When CHNH* → HCN* + H* on Al/Co-terminated CoAl(110) is calculated with rev-vdW-DF2 (remark: not checked against measurements), the reaction energy relative to isolated adsorbed species, without coadsorbate interactions is -0.44 eV.